Calculated properties

Formula, Space group, Method, Result
MgZnZrO₄ (magnesium zinc zirconium oxide), Imma, r2SCAN meta-GGA, single-crystal elastic constant C44 97.1 GPa; single-crystal elastic constant C55 83.2 GPa; single-crystal elastic constant C66 55.3 GPa
B₂GaNiO₆, P1̄, r2SCAN+U, single-crystal elastic constant C44 85.1 GPa; single-crystal elastic constant C55 83.2 GPa; single-crystal elastic constant C66 124 GPa; single-crystal elastic constant C14 -25.5 GPa; single-crystal elastic constant C15 -16.5 GPa; single-crystal elastic constant C16 24.7 GPa
Ti₂TaRh₃ intermetallic, P4/mmm, r2SCAN meta-GGA, single-crystal elastic constant C11 351 GPa; single-crystal elastic constant C12 130 GPa; single-crystal elastic constant C13 190 GPa; single-crystal elastic constant C33 299 GPa; single-crystal elastic constant C44 73.1 GPa; single-crystal elastic constant C66 46.0 GPa
GeN₂OSi, P2₁, r2SCAN meta-GGA, single-crystal elastic constant C46 33.7 GPa
Co₂P₂O₇·2H₂O, P2₁/c, r2SCAN+U, single-crystal elastic constant C46 -7.8 GPa
stannite copper zinc germanium sulfide, I4̄2m, r2SCAN meta-GGA, single-crystal elastic constant C11 114 GPa; single-crystal elastic constant C12 69.1 GPa; single-crystal elastic constant C13 67.8 GPa; single-crystal elastic constant C33 114 GPa; single-crystal elastic constant C44 51.4 GPa; single-crystal elastic constant C66 51.5 GPa
SrSnSe₂ (strontium tin selenide), P4/mmm, r2SCAN+rVV10, single-crystal elastic constant C11 90.5 GPa; single-crystal elastic constant C12 47.4 GPa; single-crystal elastic constant C13 14.4 GPa; single-crystal elastic constant C33 124 GPa; single-crystal elastic constant C44 14.7 GPa; single-crystal elastic constant C66 55.9 GPa
AuScTe₂ (gold scandium telluride), P2₁/c, r2SCAN+rVV10, single-crystal elastic constant C44 21.6 GPa; single-crystal elastic constant C55 21.1 GPa; single-crystal elastic constant C66 7.0 GPa; single-crystal elastic constant C15 -8.5 GPa; single-crystal elastic constant C25 -3.9 GPa; single-crystal elastic constant C35 -18.0 GPa